## aqueous [Mn(H$_3$SiO$_4$)$_2$(H$_2$O)$_4$] complex, octahedral, sextet, ligand bound by 2 O, protonated at O ×6; ligand, in any protonation state: silicate
ωB97M-V/SMD//B3LYP-D4 with no outer waters results
lowest Mn–O(L) Wiberg bond order: 0.21
highest Wiberg index of the Mn–O bonds to the ligand: 0.25
lowest Mn–OH2 Wiberg bond index: 0.10
greatest Mn–O$_w$ Wiberg index among the water ligands: 0.14